Simulation summary

Q: What does HSE06 on r2SCAN geometries give for Ge on As's site at the As core of the perfect 60° dislocation in gallium arsenide in F4̄3m (Burgers vector 1/2⟨110⟩, line along ⟨110⟩, glide plane (111), core structure: glide set, with a 5/7 ring and a single period, one defect per 16.0 Å of line) (remark: the same calculation in r2SCAN missed its lab check in Si; includes the potential of a charged line, which depends on the cell)?
A: The defect–dislocation interaction energy, attraction counted as positive, Fermi energy 0.17 eV above the valence band edge is 1.78 eV and the defect–dislocation interaction energy, attraction counted as positive, Fermi energy 1.08 eV above the valence band edge is 0.25 eV.

Q: What does RPBE//rev-vdW-DF2 give for the reaction Ru(Me-amd)2(CO)2(g) + 1/3 O3(g) → Ru(s) + 2 CH3NC(CH3)NCH2(g) + 2 CO(g) + H2O(g) (Me-amd: N,N'-dimethylacetamidinate) (remark: this method missed its lab check, putting depositions too far uphill)?
A: The ΔE_rxn (electronic) is 0.91 eV, the reaction free energy ΔG(T = 200 °C, pi = 1 bar for each gas) is -2.04 eV, the reaction free energy ΔG(T = 300 °C, pi = 1 bar for each gas) is -2.60 eV and the reaction free energy ΔG(T = 400 °C, pi = 1 bar for each gas) is -3.15 eV.

Q: What does HSE06 hybrid DFT give for substitutional oxygen neighboring substitutional beryllium (O_C–Be_C) in diamond (carbon) (ground-state configuration in each charge state)?
A: The V_rel (q = 0) is 4.0 Å3, the rate of change of formation energy with (001) in-plane biaxial tensile strain at charge 0 is -206 meV/%, the dE_f/dε for uniaxial stress ∥ [110] (ε > 0 in tension, q = 0, min. over orientations) is -123 meV/% and the rate of change of the formation energy with uniaxial-stress tensile strain along [110], q = 0, highest value over orientations is -81 meV/%.

Task: estimate the ωB97M-V/C-PCM//B3LYP-D4 result for aqueous Si-O scission with H₃PO₄ as the etching species (Si(OH)₃-OSi(OH)₃ cluster for SiO₂) (microsolvated by 2 extra waters, 1 mol/L etchant, associative route, not the most favorable path found) (remark: this method missed its lab check).
Answer: Gibbs free energy barrier at 25 °C (largest rise from the reactants or any preceding minimum) 68.0 kJ/mol

Q: What does r2SCAN+rVV10 give for a regular As-As bond near the interface of Al2O3 on As-terminated GaAs(001) (1.0 Å into the GaAs from interface 1, the upper As-terminated (001) face of GaAs against Al2O3, total charge 0, reaction: among the atoms of As-As + HF, a step that breaks As-H and forms As-H) (remark: one path at one site in one model; a more direct path may be much lower; not checked against measurements)?
A: The forward activation energy is 1.65 eV and the barrier height for the reverse reaction is 1.06 eV.

Q: What does r2SCAN+rVV10//rev-vdW-DF2 give for N₂ on N(CH₃)₂-precovered Mo(110) (4.5 N(CH₃)₂/nm²) (slab cell with a surface area of 1.12 nm²) (remark: the same calculation in rev-vdW-DF2 missed its lab check on clean surfaces)?
A: The adsorption energy (negative values indicate binding) is -1.49 eV and the shift in adsorption energy vs. the clean surface (positive if weaker) is 0.31 eV.

Q: What does PBE0-D3(BJ) on r2SCAN+rVV10 geometries give for one Ar atom in Si-rich a-SiN:H with 13 at.% H (Si₅₂N₅₆H₁₆ model) (at one cell's bottleneck, in a ring of 6 Si and 4 N atoms, centred 1.83 Å from the nearest atom of the undisturbed glass, closest contact Ar to N 2.42 Å) (remark: not checked against measurements; the glass is a bond-switching model)?
A: The Ea for permeation (highest transition state on the easiest route through the glass vs. the free gas) is 4.80 eV and the overall diffusion barrier along the optimal minimum-energy path (MEP) through the glass, referenced to the lowest-energy site is 4.89 eV.

Task: estimate the PBEsol ΔSCF on r2SCAN+rVV10 geometries result for a surface Ti atom (bonded to 5 O, and to S of the adsorbate; 0.8 Å below the adsorbate-free surface's top heavy atom) beside intact adsorbed BuSH on bare, unpassivated (101) surface of the anatase polymorph of TiO₂ (at a coverage of 0.86/nm²) (remark: its lab check passed, but had no case like this; less sure for a transition metal in a compound).
Answer: ΔEB(Ti 2p3/2) relative to the substrate line -0.14 eV